First-principles data

Calculations on MoSi2-type Ni2Ta with r²SCAN yield a plasma energy ħω_p of 4.29 eV, a square root of the mean-square Fermi velocity of 4.82 ×10⁵ m/s, a resistivity–mean free path product (ρλ) of 13.4 ×10⁻¹⁶ Ω m², a smallest intraband plasma frequency of 3.89 eV, a maximum Drude plasma frequency of 4.47 eV and a ρλ along the most favorable axis of 12.3 ×10⁻¹⁶ Ω m².
Calculations on tetragonal PdCoSc2 [P4/mmm] with r²SCAN yield a plasma energy ħω_p of 4.62 eV, a square root of the mean-square Fermi velocity of 5.39 ×10⁵ m/s, a resistivity–mean free path product (ρλ) of 12.9 ×10⁻¹⁶ Ω m², a smallest intraband plasma frequency of 4.25 eV, a maximum Drude plasma frequency of 5.28 eV and a ρλ along the most favorable axis of 10.2 ×10⁻¹⁶ Ω m².
With r²SCAN, we obtain for NiRh2InC [P4/mmm] a plasma energy ħω_p of 3.39 eV, a square root of the mean-square Fermi velocity of 2.99 ×10⁵ m/s, a resistivity–mean free path product (ρλ) of 14.2 ×10⁻¹⁶ Ω m², a smallest intraband plasma frequency of 3.25 eV, a maximum Drude plasma frequency of 3.64 eV and a ρλ along the most favorable axis of 12.9 ×10⁻¹⁶ Ω m².
With r2SCAN+rVV10, we obtain for monoclinic AuSrSbSe3 [P2_1/m] a plasma energy ħω_p of 1.43 eV, a square root of the mean-square Fermi velocity of 5.60 ×10⁵ m/s, a resistivity–mean free path product (ρλ) of 136 ×10⁻¹⁶ Ω m², a smallest intraband plasma frequency of 0.16 eV, a maximum Drude plasma frequency of 2.01 eV and a ρλ along the most favorable axis of 69.1 ×10⁻¹⁶ Ω m².
Calculations on orthorhombic Au2ScSi [Cmcm] with r²SCAN yield a plasma energy ħω_p of 3.86 eV, a square root of the mean-square Fermi velocity of 5.40 ×10⁵ m/s, a resistivity–mean free path product (ρλ) of 18.7 ×10⁻¹⁶ Ω m², a smallest intraband plasma frequency of 3.22 eV, a maximum Drude plasma frequency of 4.89 eV and a ρλ along the most favorable axis of 12.5 ×10⁻¹⁶ Ω m².
With r²SCAN, we obtain for tetragonal Ag2Mg2Y [I4/mmm] a plasma energy ħω_p of 6.06 eV, a square root of the mean-square Fermi velocity of 7.41 ×10⁵ m/s, a resistivity–mean free path product (ρλ) of 10.3 ×10⁻¹⁶ Ω m², a smallest intraband plasma frequency of 5.68 eV, a maximum Drude plasma frequency of 6.25 eV and a ρλ along the most favorable axis of 9.65 ×10⁻¹⁶ Ω m².
Calculations on rhombohedral InZnPdBa [R3m] with r²SCAN yield a plasma energy ħω_p of 4.27 eV, a square root of the mean-square Fermi velocity of 7.40 ×10⁵ m/s, a resistivity–mean free path product (ρλ) of 22.2 ×10⁻¹⁶ Ω m², a smallest intraband plasma frequency of 2.16 eV, a maximum Drude plasma frequency of 5.00 eV and a ρλ along the most favorable axis of 16.8 ×10⁻¹⁶ Ω m².
Calculations on hexagonal Nb4C3P [P6_3/mmc] with r²SCAN yield a plasma energy ħω_p of 3.67 eV, a square root of the mean-square Fermi velocity of 5.09 ×10⁵ m/s, a resistivity–mean free path product (ρλ) of 19.3 ×10⁻¹⁶ Ω m², a smallest intraband plasma frequency of 3.47 eV, a maximum Drude plasma frequency of 3.77 eV and a ρλ along the most favorable axis of 18.2 ×10⁻¹⁶ Ω m².